Simulation summary

rock-salt NiO(100)/cubic ZrOS(100) junction / r2SCAN+rVV10 / W_sep: 1.79 J/m2 / minimum interfacial distance: 2.07 Å / interface dipole barrier: -0.0861 eV
Pm-3m NdHg(110) on P-1 In4Sn3O12(001), fit 2 / r2SCAN+rVV10 / minimum interfacial distance: 2.24 Å / interface dipole barrier: -1.22 eV
P21/m MoTe2(001) on P42/mnm TaO2(110) / r2SCAN+rVV10 / W_sep: 0.463 J/m2 / minimum interfacial distance: 2.75 Å / interfacial contact potential: 1.27 eV
P-4m2 Si3Ge(110) [diamond structure (100)] on I-4 ZnAl2Te4(100) / r2SCAN+rVV10 / W_sep: 0.960 J/m2 / minimum interfacial distance: 2.39 Å / interface dipole barrier: -0.664 eV
orthorhombic strontium zinc oxide (SrZnO2) [No. 62], partner: Ag(001), face: (0 1 1) / r²SCAN / adhesion work on the Ag(001) surface (r2SCAN meta-GGA): 0.98 J/m2 / wetting ratio Wad/2γ with Ag(001) (r²SCAN): 0.49
cubic KCl(110)/wurtzite-derived Mg2PN3(100) junction / r2SCAN+rVV10 / W_sep: 0.535 J/m2 / minimum interfacial distance: 2.54 Å / interface dipole barrier: -0.713 eV
RuO2 deposited on AlAs(110) / r²SCAN / interface energy: -5.51 J/m2
Fd-3m ZnAl2O4(100) on Fm-3m MgO(100) / r2SCAN+rVV10 with HSE06 band edges / VBM of the film relative to the substrate: -1.56 eV / CBM of the film relative to the substrate: -2.21 eV
monoclinic ScSe2 [No. 12] / DD-RSH-CAM with spin-orbit coupling / theoretical DD-RSH-CAM minimum direct gap minus fundamental gap: 0.82 eV
Fm-3m NbN(100) on R-3m CaGa2As2(11-20) / r2SCAN+rVV10 with HSE06 band edges (remark: this method failed a lab check: a barrier's change between two metals on one substrate) / electron barrier height: 0.833 eV / hole barrier height: -0.430 eV
cubic Laves phase NdPt2(111)/hexagonal BN(0001) junction / r2SCAN+rVV10 / minimum interfacial distance: 2.24 Å / interface dipole barrier: 1.16 eV
hexagonal MnSb(10-11)/hexagonal Ru(10-10) junction / r2SCAN+rVV10 / W_sep: 3.34 J/m2 / minimum interfacial distance: 2.34 Å / interfacial contact potential: -1.30 eV